{"compound": "Al3Ga3Os4Ru5Si9", "space_group": "No. 2", "system": "temperature: 300", "method": "r2SCAN", "four-phonon scattering fraction for heat-carrying modes at room temperature from the Boltzmann transport equation with r2SCAN [%]": 4.8, "phonon mean free path at which the normalized cumulative κL reaches 0.5 (BTE with r2SCAN, T = 300 K) [nm]": 74.7}
{"compound": "SnGe2N2", "space_group": "No. 36", "system": "temperature: 300", "method": "Boltzmann equation in the hybrid HSE06", "average lattice thermal conductivity at room temperature (HSE06) [W/mK]": 23.1, "smallest principal value of the HSE06 BTE lattice thermal conductivity tensor at room temperature [W/mK]": 17.40, "max-to-min anisotropy ratio of the phonon thermal conductivity at room temperature from HSE06 BTE calculations": 1.75, "average phonon linewidth-to-frequency ratio at room temperature from the Boltzmann transport equation with HSE06 [%]": 0.40, "relative weight of the Wigner coherence term in κ_lat at room temperature (BTE with the HSE06 hybrid functional) [%]": 0.00}
{"compound": "MgLi2Ge3", "space_group": "No. 63", "system": "wavelength: 633, thickness: 10", "method": "r2SCAN, from the optical spectrum", "plasma frequency of the Drude term [eV]": 4.91}
{"compound": "iron tetrafluoride (FeF4)", "space_group": "No. 109", "method": "HSE06", "computed electronic band gap [eV]": 3.69}
{"compound": "Hg3Er", "space_group": "No. 194", "system": "(10-10)-oriented surface", "method": "r2SCAN", "work function φ [eV]": 4.11}
{"compound": "Hf14Zr2C9", "space_group": "R-3m", "method": "r2SCAN", "ΔEf [eV per atom]": -0.83}
{"compound": "RbBa4As3O12", "space_group": "No. 173", "method": "r2SCAN0, of the electrons alone, at long wavelengths", "index of refraction": 1.618, "birefringence": 0.003}
{"compound": "HgTl2S2", "space_group": "No. 2", "method": "r2SCAN+rVV10", "ΔEf [eV per atom]": -0.32}